r2SCAN meta-GGA run on Li3Pm2ErS6 (space group C2/m) finished: nearest-neighbour bond length d(Li–S) = 2.67 Å, nearest-neighbour bond length d(Er–S) = 2.72 Å, nearest-neighbour bond length d(Pm–S) = 2.80 Å
r2SCAN+rVV10 run on C18H13BrO2S (space group P2_1, monoclinic) finished: nearest-neighbour bond length d(C–H) = 1.08 Å, nearest-neighbour bond length d(C–O) = 1.24 Å, shortest C–C bond length = 1.35 Å, nearest-neighbour bond length d(C–S) = 1.70 Å, nearest-neighbour bond length d(C–Br) = 1.89 Å
r2SCAN meta-GGA run on BaPdIO6 (space group C2, monoclinic) finished: nearest-neighbour bond length d(I–O) = 1.86 Å, nearest-neighbour bond length d(Pd–O) = 2.01 Å, nearest-neighbour bond length d(Ba–O) = 2.67 Å
r2SCAN meta-GGA run on ScNi2In (space group P6_3/mmc, hexagonal) finished: shortest Ni–Ni bond length = 2.37 Å, nearest-neighbour bond length d(Sc–Ni) = 2.61 Å, nearest-neighbour bond length d(Ni–In) = 2.62 Å
r2SCAN+rVV10 run on SbBrO2F6 (space group P2/c, monoclinic) finished: nearest-neighbour bond length d(Br–O) = 1.59 Å, nearest-neighbour bond length d(Sb–F) = 1.87 Å
r2SCAN+rVV10 run on Cs2RbUBr8 (space group P2/m, monoclinic) finished: nearest-neighbour bond length d(U–Br) = 2.67 Å, nearest-neighbour bond length d(Cs–Br) = 3.41 Å, nearest-neighbour bond length d(Rb–Br) = 3.56 Å
r2SCAN meta-GGA run on Ti8CN7 (space group Fm-3m, cubic) finished: nearest-neighbour bond length d(Ti–C) = 2.10 Å, nearest-neighbour bond length d(Ti–N) = 2.12 Å
r2SCAN meta-GGA run on YbZnN (space group P4/nmm, tetragonal) finished: nearest-neighbour bond length d(Zn–N) = 2.00 Å, nearest-neighbour bond length d(Yb–N) = 2.31 Å
r2SCAN meta-GGA run on La5Al2Sb (space group I4/mcm) finished: shortest Al–Al bond length = 2.78 Å, nearest-neighbour bond length d(La–Al) = 3.25 Å, nearest-neighbour bond length d(La–Sb) = 3.45 Å
r2SCAN+rVV10 run on Pb3US6 (space group P2_1/c, monoclinic) finished: nearest-neighbour bond length d(U–S) = 2.55 Å, nearest-neighbour bond length d(Pb–S) = 2.81 Å
r2SCAN meta-GGA run on T-GdTaO4 finished: nearest-neighbour bond length d(Ta–O) = 1.87 Å, nearest-neighbour bond length d(Gd–O) = 2.38 Å
r2SCAN meta-GGA run on Zr2Pd9Ga (space group P4/mmm) finished: nearest-neighbour bond length d(Pd–Ga) = 2.76 Å, shortest Pd–Pd bond length = 2.76 Å, nearest-neighbour bond length d(Zr–Pd) = 2.78 Å
r2SCAN meta-GGA run on WPt5Cu4 (space group P4/mmm, tetragonal) finished: nearest-neighbour bond length d(Pt–Cu) = 2.61 Å, nearest-neighbour bond length d(W–Pt) = 2.74 Å
r2SCAN meta-GGA run on Ba3Pb2SbO9 (space group P-1) finished: nearest-neighbour bond length d(Sb–O) = 2.00 Å, nearest-neighbour bond length d(Pb–O) = 2.14 Å, nearest-neighbour bond length d(Ba–O) = 2.76 Å
r2SCAN+rVV10 run on Ba2BN2Br (space group R-3m, rhombohedral) finished: nearest-neighbour bond length d(B–N) = 1.34 Å, nearest-neighbour bond length d(Ba–N) = 2.66 Å, nearest-neighbour bond length d(Ba–Br) = 3.45 Å
r2SCAN+rVV10 run on Mn2NbTe3 (space group P21/m) finished: nearest-neighbour bond length d(Mn–Te) = 2.65 Å, nearest-neighbour bond length d(Mn–Nb) = 2.68 Å